{"formula": "amorphous Al2O3 with 7.2 OH per nm²", "case": "intact adsorbed Hf(OMe)4, coverage 0.90 per nm²", "xc": "r2SCAN on r2SCAN+rVV10 geometries", "remark": "one small patch, and a learned potential made the glass; the surface is metastable, as it has a lower form; partly dissociated, with a bond stretched by over 18%; a bond of the surface opens", "ΔE_vac relative to the adsorbate-free surface [eV]": -0.39}
{"formula": "amorphous HfO2 surface with OH at an areal density of 6.7 nm⁻²", "case": "intact adsorbed SiCl4, surface concentration Γ = 0.84 nm⁻²", "xc": "r2SCAN on r2SCAN+rVV10 geometries", "remark": "one small patch, and a learned potential made the glass; at best metastable, as a reacted form is lower", "ΔE_vac relative to the adsorbate-free surface [eV]": 1.40}
{"formula": "surface-hydroxylated m-ZrO2(-111) (4.5 OH_br/nm²)", "case": "adsorbed product of the step O-H* + SiH2(NEt2)2 → O-SiH2(NEt2)* + HNEt2, surface concentration Γ = 0.75 nm⁻²", "xc": "r2SCAN on r2SCAN+rVV10 geometries", "remark": "the product may have lower forms", "ΔE_vac relative to the adsorbate-free surface [eV]": -0.38}
{"formula": "amorphous SiO2 surface with OH at an areal density of 4.1 nm⁻²", "case": "intact adsorbed EtI, surface concentration Γ = 0.69 nm⁻²", "xc": "r2SCAN on r2SCAN+rVV10 geometries", "remark": "one small patch, and a learned potential made the glass; the surface is metastable, as it has a lower form", "ΔE_vac relative to the adsorbate-free surface [eV]": 0.38}
{"formula": "AlN(10-10), with one NH2 on each top Al and one H on each top N", "case": "adsorbed product of the step N-H* + HfCl4 → N-HfCl3* + HCl, coverage 1.08 per nm²", "xc": "r2SCAN on r2SCAN+rVV10 geometries", "remark": "the product may have lower forms", "ΔE_vac relative to the adsorbate-free surface [eV]": 1.74}
{"formula": "MgO(100) (clean surface)", "case": "reacted HCOOH (split into CHO2 (on Mg) and H (on O)), surface concentration Γ = 0.71 nm⁻²", "xc": "r2SCAN on r2SCAN+rVV10 geometries", "remark": "other products may be lower", "ΔE_vac relative to the adsorbate-free surface [eV]": 0.31}
{"formula": "Si(100)-(2×1), with one OH and one H on each dimer, and every OH on the same side of the row", "case": "intact adsorbed TaCl5, coverage 0.85 per nm²", "xc": "r2SCAN on r2SCAN+rVV10 geometries", "ΔE_vac relative to the adsorbate-free surface [eV]": 0.71}
{"formula": "hydroxylated bixbyite In2O3(111), with 3.4 bridging OH per nm²", "case": "adsorbed product of the step O-H* + SiMe3(NMe2) → O-SiMe3* + HNMe2, coverage 0.56 per nm²", "xc": "r2SCAN on r2SCAN+rVV10 geometries", "remark": "the product may have lower forms", "ΔE_vac relative to the adsorbate-free surface [eV]": 0.07}
{"formula": "amorphous Si3N4 (NH2: 4.3 nm⁻², NH: 4.3 nm⁻²)", "case": "reacted CO2 (turned into CH2NO2 (with NH2 from the slab, on Si)), surface concentration Γ = 0.86 nm⁻²", "xc": "r2SCAN on r2SCAN+rVV10 geometries", "remark": "one small patch, and a learned potential made the glass; the surface is metastable, as it has a lower form; other products may be lower", "ΔE_vac relative to the adsorbate-free surface [eV]": 0.10}
{"formula": "amorphous InGaZnO4 with 6.9 OH per nm²", "case": "reacted Ta(NMe2)5 (turned into C10H31N5Ta (with H from the slab, on Ga and O)), coverage 0.86 per nm²", "xc": "r2SCAN on r2SCAN+rVV10 geometries", "remark": "one small patch, and a learned potential made the glass; the surface is metastable, as it has a lower form; other products may be lower", "ΔE_vac relative to the adsorbate-free surface [eV]": -0.83}
{"formula": "bare Ge(100) in the p(2×2) buckled-dimer reconstruction", "case": "intact adsorbed acetylacetone (enol), surface concentration Γ = 0.78 nm⁻²", "xc": "r2SCAN on r2SCAN+rVV10 geometries", "ΔE_vac relative to the adsorbate-free surface [eV]": -0.22}
{"formula": "hydroxylated wurtzite ZnO(0001), with 5.6 bridging OH per nm²", "case": "adsorbed product of the step O-H* + SiH2Cl2 → O-SiH2Cl* + HCl, coverage 0.92 per nm²", "xc": "r2SCAN on r2SCAN+rVV10 geometries", "remark": "the slab has an unscreened polarization field; the product may have lower forms", "ΔE_vac relative to the adsorbate-free surface [eV]": 0.62}